r2SCAN+rVV10 gives B2H6 adsorbed on bare bixbyite In2O3(111) (coverage 0.56 per nm², intact) (remark: at best metastable, as a reacted form is lower in r2SCAN+rVV10) a shortest H_ads–In_surf bond distance of 2.38 angstrom and a largest change in B-H bond length on adsorption of 0.017 angstrom.